DFT results

At the rev-vdW-DF2//r2SCAN+rVV10 level, the reaction Ru(tmm)(CO)3 → Ru(tmm)(CO)3* (between the inhibitors; Ru(tmm)(CO)3 = tricarbonyl(trimethylenemethane)ruthenium) at a full inhibitor layer of (tert-butyl)(dimethylamino)dimethylsilane (bound by SiMe2(tBu)(NMe2) → SiC8H20N* + ½ H2; 1.9 per nm²) on clean Ru(0001) (in-plane cell area 1.57 nm²) (remark: not checked against measurements; the inhibitors move aside, over an unknown barrier; the top may be a constrained point on the way into the layer) shows a ΔETS (vs. separated reactants) of 1.09 eV and a barrier height measured from the adsorbed state of 1.63 eV.

At the optB88-vdW//r2SCAN+rVV10 level, the reaction C4H9S* → C4H8 + SH* at a full inhibitor layer of butanethiol (bound by BuSH → C4H9S* + ½ H2; 5.9 per nm²) on clean Cu(100) (in-plane cell area 1.01 nm²) (remark: r2SCAN+rVV10 missed its lab check on layers' densities and losses) shows an energy barrier to reaction of 1.58 eV, a reaction energy ΔE, products in the adsorbed state of 1.04 eV, a reaction energy ΔE, products fully separated of 1.19 eV and a product desorption energy of 0.15 eV.

At the HSE06-D3(BJ)//r2SCAN+rVV10 level, the reaction [C6H6O3P]* + Ru(tmm)(CO)3 → [C6H6O3P]Ru(tmm)(CO)2* + CO (Ru(tmm)(CO)3 = tricarbonyl(trimethylenemethane)ruthenium) at a full inhibitor layer of phenylphosphonic acid (bound by PhPO3H2 + OH* → PC6H6O3* + H2O; 3.4 per nm²) on amorphous SiO2 surface with an OH density of 4.1 nm⁻² (in-plane cell area 1.45 nm²) (remark: not checked against measurements; an unconfirmed saddle; one patch of a glass that a learned potential made; the slab has a lower form) shows a ΔETS (vs. separated reactants) of 1.29 eV and a barrier height measured from the adsorbed state of 1.88 eV.

At the transition-state theory on HSE06-D3(BJ)//r2SCAN+rVV10 level, ZrCl4 adsorbed on a full inhibitor layer of (dimethylamino)trimethylsilane (bound by SiMe3(NMe2) + H* → SiC3H9* + C2H7N; 2.5 per nm²), less one molecule per cell, on amorphous HfO2 with 6.7 OH per nm² (1.19 nm² cell, gas at 10 Pa) (remark: not checked against measurements; one patch of a glass that a learned potential made; with estimated vibrations) shows a log10 of the equilibrium fractional coverage of the molecular (non-dissociated) precursor state at 250 °C, ignoring its reactions of 0.0.

According to transition-state theory on rev-vdW-DF2//r2SCAN+rVV10, the reaction MoCl5 → MoCl4* + Cl* at a full inhibitor layer of isopropanol (bound by iPrOH → C3H7O* + ½ H2; 5.0 per nm²) on clean TiN(100) (10 Pa gas pressure, 1.78 nm² cell) (remark: not checked against measurements; each molecule is taken to wait as the bound ion; from a constrained structure, not a true saddle; the adsorbed precursor is ionized, so this holds only at about one per cell; with estimated vibrations) has an Arrhenius Ea of the reaction from the adsorbed state at 400 °C of 0.49 eV, a lg(k/s⁻¹) for the reaction starting from the adsorbed state, 400 °C of 7.1 and a log10 of the forward rate per site in s⁻¹ at 400 °C, ignoring the reverse reaction of 4.1.

At the transition-state theory on optB88-vdW//r2SCAN+rVV10 level, the reaction CHO2* + H2 → HCOOH + H* at a full inhibitor layer of HCOOH (bound by HCOOH → CHO2* + ½ H2; 7.4 per nm²) on clean W(110) (10 Pa gas pressure, 1.48 nm² cell) (remark: r2SCAN+rVV10 missed its lab check on layers' densities and losses; a higher saddle may lie on the way; the loss may only thin the layer) shows a log10 of net reaction events per site per second at 150 °C, disregarding competing reactions of -16.0, a log10 of net reaction events per site per second at 250 °C, disregarding competing reactions of -11.5, a log10 of net reaction events per site per second at 350 °C, disregarding competing reactions of -8.4 and a log10 of net reaction events per site per second at 450 °C, disregarding competing reactions of -6.3.

At the transition-state theory on r2SCAN+rVV10 level, the reaction N-H* + Ru(tmm)(CO)3 → N-Ru(CO)3(tmm·H)* (Ru(tmm)(CO)3 = tricarbonyl(trimethylenemethane)ruthenium) on (0001) face of beta-Si3N4 carrying 6.0 silicon-hydrogen bonds and 6.0 NH groups per square nanometre (10 Pa gas pressure, 1.50 nm² cell) (remark: this method missed its lab check on sticking probabilities; with estimated vibrations) shows a log10 of the attempt frequency for reaction from the adsorbed state in s⁻¹ at 250 °C of 11.3 and a lg(k/s⁻¹) for the reaction starting from the adsorbed state, 250 °C of -16.4.